{"compound": "Ir2W (100)", "space_group": "Pnma", "method": "r2SCAN", "surface energy [J m-2]": 3.30}